* tetragonal Ca2Pt4Si3Zn (#115): r²SCAN states at the Fermi level 0.49 per eV per atom